DFT results

SiH3N(CH3)2 adsorbed on Si-terminated C54-TiSi2(111) precovered with 3.9 (Cp) per nm², in-plane cell area 1.82 nm² | RPBE//rev-vdW-DF2 (remark: the same calculation in rev-vdW-DF2 missed its lab check on clean surfaces; it may split as it lands; the layer has a lower arrangement that the search missed) | adsorption energy (negative if bound): 0.20 eV
atomic I adsorbed on Ru(0001) precovered with 9.8 CO per nm², 1.02 nm² cell | RPBE//rev-vdW-DF2 (remark: the same calculation in rev-vdW-DF2 missed its lab check on clean surfaces) | adsorption energy (negative if bound): -1.75 eV | change in adsorption energy from the clean surface (positive if weaker): 1.23 eV
HNMe2 adsorbed on GaN(10-10), with one F on each top Ga and one H on each top N, molecularly adsorbed at 1.01 per nm² | ωB97M-V//r²SCAN+rVV10 (remark: not checked against measurements) | adsorption energy (negative if bound): -0.88 eV
atomic Cl adsorbed on Ru/Si-terminated CsCl-type RuSi(110) precovered with 2.1 tmm per nm², 0.97 nm² cell, tmm: trimethylenemethane | RPBE//rev-vdW-DF2 (remark: the same calculation in rev-vdW-DF2 missed its lab check on clean surfaces) | adsorption energy (negative if bound): -2.77 eV | change in adsorption energy from the clean surface (positive if weaker): -0.25 eV
ZnEt2 adsorbed on GaAs(110), with one OH on each top Ga and one H on each top As, molecularly adsorbed at 0.74 per nm² | rev-vdW-DF2//r²SCAN+rVV10 (remark: not checked against measurements; the surface is metastable, as it has a lower form) | adsorption energy (negative if bound): -0.65 eV
adsorbed AsH3 on a hydroxylated monoclinic HfO2(-111) slab with 2.3 terminal OH, 2.3 bridging OH and 2.3 H2O per square nanometre, molecularly adsorbed at 0.76 per nm² | ωB97M-V//r²SCAN+rVV10 (remark: not checked against measurements) | adsorption energy (negative if bound): -0.56 eV
Si2Cl6_ad on the Si termination of tetragonal MoSi2(112) already bearing I adatoms at an areal density of 4.8 nm⁻², in-plane cell area 1.24 nm² | rev-vdW-DF2 (remark: this method missed its lab check on clean surfaces) | adsorption energy (negative if bound): -0.38 eV | change in adsorption energy from the clean surface (positive if weaker): 0.20 eV
MoO2(acac)2 adsorbed on Mo(110) precovered with 5.7 CH3 per nm², 1.75 nm² cell, acac: acetylacetonate | RPBE//rev-vdW-DF2 (remark: the same calculation in rev-vdW-DF2 missed its lab check on clean surfaces) | adsorption energy (negative if bound): -0.15 eV
SiH3CH3 adsorbed on Si-terminated MnP-type RhSi(011) (axes b < a < c) precovered with 4.4 CH2CHCH2 per nm², in-plane cell area 1.58 nm² | RPBE//rev-vdW-DF2 (remark: the same calculation in rev-vdW-DF2 missed its lab check on clean surfaces) | adsorption energy (negative if bound): 0.16 eV
HNMe2 adsorbed on hydroxylated tetragonal SrTiO3(001), SrO-ended, with 3.3 OH that bridge two Sr and 3.3 lattice OH per nm², molecularly adsorbed at 0.83 per nm² | rev-vdW-DF2//r²SCAN+rVV10 (remark: not checked against measurements; the real surface's reconstruction is left out; the surface is metastable, as it has a lower form) | adsorption energy (negative if bound): -0.76 eV
Sn(NMe2)4 adsorbed on Si(111), with one Cl on each top Si atom, molecularly adsorbed at 0.87 per nm² | r²SCAN+rVV10 (remark: not checked against measurements) | adsorption energy (negative if bound): -0.59 eV
Co(iPr-dad)2 adsorbed on Co/Si-terminated CoSi(100) precovered with 5.1 Cl per nm², 1.56 nm² cell, iPr-dad: 1,4-diisopropyl-1,4-diazabutadiene | RPBE//rev-vdW-DF2 (remark: the same calculation in rev-vdW-DF2 missed its lab check on clean surfaces) | adsorption energy (negative if bound): 0.54 eV
Ni(CO)4 adsorbed on Ni-terminated δ-Ni2Si(100) (axes b < a < c) precovered with 7.6 H per nm², 1.05 nm² cell | optB88-vdW//rev-vdW-DF2 (remark: the same calculation in rev-vdW-DF2 missed its lab check on clean surfaces; the layer rearranges into a higher form than its reference, and a lower one may exist; an adsorbed state may be short-lived; it may split as it lands) | adsorption energy (negative if bound): -1.95 eV | change in adsorption energy from the clean surface (positive if weaker): 0.14 eV
acetylacetone (enol) adsorbed on α-quartz SiO2(10-10) with 7.6 vicinal silanols per nm², molecularly adsorbed at 0.76 per nm² | HSE06-D3//r²SCAN+rVV10 (remark: the same calculation in r2SCAN+rVV10 missed its lab check) | adsorption energy (negative if bound): -0.77 eV
IrCl(CO)3 on Ir(111) with 15.5 preadsorbed Zn atoms per nm², in-plane cell area 1.03 nm² | r²SCAN+rVV10//rev-vdW-DF2 (remark: the same calculation in rev-vdW-DF2 missed its lab check on clean surfaces; it may split as it lands) | adsorption energy (negative if bound): -1.82 eV
pyridine adsorbed on fluorinated hexagonal La2O3(0001), with 15.0 F per nm², molecularly adsorbed at 0.83 per nm² | rev-vdW-DF2//r²SCAN+rVV10 (remark: not checked against measurements; one of several forms of this termination; the surface is metastable, as it has a lower form) | adsorption energy (negative if bound): -0.95 eV
W(NtBu)2(NMe2)2 adsorbed on bare rutile TiO2(110), molecularly adsorbed at 0.65 per nm² | r²SCAN+rVV10 (remark: not checked against measurements; partly dissociated, with a bond stretched by over 18%; depends on the slab's thickness; at best metastable, as a reacted form is lower in r2SCAN+rVV10) | adsorption energy (negative if bound): -1.92 eV
BF3(ads) on clean Al(111), molecularly adsorbed at 0.91 per nm² | r²SCAN+rVV10 (remark: this method missed its lab check) | adsorption energy (negative if bound): -0.21 eV
H2O adsorbed on Si-terminated IrSi(011) (axes b < a < c) precovered with 5.1 OH per nm², in-plane cell area 1.57 nm² | r²SCAN+rVV10//rev-vdW-DF2 (remark: the same calculation in rev-vdW-DF2 missed its lab check on clean surfaces) | adsorption energy (negative if bound): -0.79 eV
Co/Si-terminated CoSi2(110) with adsorbed Co(CO)3(NO) | rev-vdW-DF2 (remark: this method missed its lab check; a bond is so stretched that an adsorbate may be little more than its pieces; a ligand is bound by another atom than usual) | adsorption energy (negative if bound): -2.38 eV | formation energy (against Co(s), CH4(g), H2O(g), NH3(g) and H2(g)): 6.22 eV
OH adsorbed on chlorinated α-Al2O3(0001), with 5.1 terminal Cl and 5.1 bridging OH per nm², molecularly adsorbed at 0.73 per nm² | HSE06-D3//r²SCAN+rVV10 (remark: not checked against measurements) | adsorption energy (negative if bound): -1.13 eV
W(CO)6 adsorbed on fluorinated rutile SnO2(110), with 4.7 terminal F and 4.7 bridging F per nm², coverage 0.78 per nm², intact | r²SCAN+rVV10 (remark: not checked against measurements; the gap nearly closes, so it's sensitive to the cell and method; depends on the slab's thickness) | adsorption energy (negative if bound): -0.74 eV
I adatom on the Rh(111) surface with an initial F areal density of 9.9 nm⁻², in-plane cell area 1.01 nm² | r²SCAN+rVV10//rev-vdW-DF2 (remark: the same calculation in rev-vdW-DF2 missed its lab check on clean surfaces; the slab's lower magnetic state isn't used) | adsorption energy (negative if bound): -3.11 eV | change in adsorption energy from the clean surface (positive if weaker): 0.51 eV
BDMADMS adsorption on bare Pt(111), molecularly adsorbed at 0.94 per nm² | r²SCAN+rVV10 (remark: this method missed its lab check) | adsorption energy (negative if bound): -2.08 eV
AsH3 on hydroxylated β-Ga2O3(010) (5.8 terminal and 5.8 bridging OH per nm²), molecularly adsorbed at 0.73 per nm² | ωB97M-V//r²SCAN+rVV10 (remark: not checked against measurements) | adsorption energy (negative if bound): -0.43 eV
AlH3(N(CH3)3) adsorbed on Al-terminated Al3Ta(110) precovered with 17.9 Ta per nm², in-plane cell area 1.4 nm² | rev-vdW-DF2 (remark: this method missed its lab check on clean surfaces; a bond is so stretched that an adsorbate may be little more than its pieces; an adsorbed state may be short-lived; it may split as it lands) | adsorption energy (negative if bound): -4.16 eV | change in adsorption energy from the clean surface (positive if weaker): -2.56 eV
AlCl3 adsorption on Al-terminated θ-phase CuAl2(001) bearing 2.2 preadsorbed acetylacetonate ligands per nm², 1.83 nm² cell, acac: acetylacetonate | RPBE//rev-vdW-DF2 (remark: the same calculation in rev-vdW-DF2 missed its lab check on clean surfaces; the surface itself rearranges; the layer rearranges into a lower form than its reference) | adsorption energy (negative if bound): -0.50 eV
Al(CH3CH(CH2)CH3)2I adsorbed on Al-terminated D023-ZrAl3(110) | rev-vdW-DF2 (remark: this method missed its lab check; some starts fell apart, so it may be short-lived) | adsorption energy (negative if bound): -1.64 eV | formation energy (against Al(s), CH4(g), HI(g) and H2(g)): 2.46 eV
SiClF3_ad on the Si termination of tetragonal WSi2(112) already bearing F adatoms at an areal density of 9.6 nm⁻², in-plane cell area 1.24 nm² | RPBE//rev-vdW-DF2 (remark: the same calculation in rev-vdW-DF2 missed its lab check on clean surfaces; the surface itself rearranges; may include a further rebuilding of the surface) | adsorption energy (negative if bound): 0.10 eV | change in adsorption energy from the clean surface (positive if weaker): -0.02 eV
Ru(CO)5 adsorbed on the Al-terminated RuAl(100) surface pre-covered by 16.1 H nm⁻², in-plane cell area 1.61 nm² | r²SCAN+rVV10//rev-vdW-DF2 (remark: the same calculation in rev-vdW-DF2 missed its lab check on clean surfaces) | adsorption energy (negative if bound): -3.17 eV | change in adsorption energy from the clean surface (positive if weaker): -0.86 eV
ZrCl4 adsorbed on bare diamond(100), with symmetric dimers (2×1), coverage 0.99 per nm², intact | RPBE-D3//r²SCAN+rVV10 (remark: the same calculation in r2SCAN+rVV10 missed its lab check; partly dissociated, with a bond stretched by over 18%) | adsorption energy (negative if bound): -1.15 eV
SiH2I2 on Si-precovered (11.8 nm⁻²), Si-terminated TaSi2(10-12), in-plane cell area 1.53 nm² | r²SCAN+rVV10//rev-vdW-DF2 (remark: the same calculation in rev-vdW-DF2 missed its lab check on clean surfaces) | adsorption energy (negative if bound): -0.68 eV